Within DFT-HSE06, orthorhombic zirconium rhodium arsenide (ZrRhAs) (Pnma) (remark: doubtful: it includes the strain energy of another functional's geometry) is found to have a heat of formation of -1.34 eV atom⁻¹.